First-principles data

formula & space group & system & theory & result \\
\hline
orthorhombic potassium aluminate & - & - & r²SCAN & calculated least direct gap 4.92 eV \\
Au1 Cu1 Pt2 & #12 & - & r²SCAN & resistivity times mean free path along worst axis 12.9 ×10⁻¹⁶ Ω m² \\
Al3 Pd2 Zn1 & #123 & - & r²SCAN & electrons per atom (filled shells, Pd 4d) 9.4; band centre from the Fermi level (filled shells, Pd 4d) -4.36 eV; electrons per atom (filled shells, Zn 3d) 9.9; band centre from the Fermi level (filled shells, Zn 3d) -8.34 eV; electrons per atom (filled shells, Al 3p) 2.4; band centre from the Fermi level (filled shells, Al 3p) -4.53 eV \\
Br6 Cu1 Np1 & #5 & 237Np Mössbauer spectroscopy & r2SCAN+rVV10 & isomer shift against NpAl2 (Np) -4 mm/s \\
Ga4 Ru1 Sr1 & #51 & - & r²SCAN & energy of formation -0.42 eV/atom \\
Cu5 Ru1 Zn6 & #71 & - & r²SCAN & interband ε2 (3 eV) 7.7; interband ε2 (5 eV) 8.9 \\
Pu2Pd2In & P4/mbm & - & r²SCAN & mean Bader charge (Pu) 1.27 e; mean Bader charge (Pd) -1.12 e; mean Bader charge (In) -0.31 e \\
C8H10N4Se2 & #15 & - & HSE & calculated least direct gap 2.97 eV; calculated band gap with spin-orbit coupling 2.97 eV \\
K1 Li1 Te3 U1 & #63 & - & r2SCAN+rVV10 shifted to the HSE06 gap & calculated onset above band gap 0.24 eV; onset of direct absorption at 10 per μm 2.09 eV; direct absorption at 589 nm 12 per μm; efficiency of an ideal solar cell 0.5 μm thick by direct absorption 20.2 % \\
Au5 Ba1 Ca1 Si2 & #123 & - & r²SCAN & width of hyperbolic range 0.00 eV; mean interband ε2 from 800 to 2500 nm 19 \\
BaNdMn2O5 & P4/mmm & - & r2SCAN+U & plasma frequency 2.64 eV; rms Fermi velocity 6.63 ×10⁵ m/s; resistivity times mean free path 46.5 ×10⁻¹⁶ Ω m²; lowest plasma frequency 0.03 eV; highest plasma frequency 3.24 eV; resistivity times mean free path along best axis 31.0 ×10⁻¹⁶ Ω m² \\
Au1 O8 Ru1 S2 & #2 & - & r2SCAN shifted to the HSE06 gap & refractive index at long wavelengths 1.87; electronic permittivity 3.50; refractive index at 589 nm 1.94; birefringence at long wavelengths 0.158; birefringence at 589 nm 0.221; onset of direct absorption at 1 per μm 2.72 eV \\
Cs5ReO6 & C2/m & - & r²SCAN & mean electron mass 0.95 m_e \\
NaCl-type neptunium arsenide & - & - & r²SCAN & mean Bader charge (Np) 1.59 e; mean Bader charge (As) -1.59 e \\
Ba12 Ca1 Sr6 & #148 & - & r²SCAN & states at the Fermi level per eV per atom of its element (Ba 5d) 1.02; states at the Fermi level per eV per atom of its element (Sr 4d) 0.68; states at the Fermi level per eV per atom of its element (Ca 3d) 0.60 \\
Au1 Ir2 Te4 & #227 & - & r2SCAN+rVV10 & field gradient Vzz (Te) 5.21 ×10²¹ V/m²; field gradient's asymmetry (Te) 0.00 \\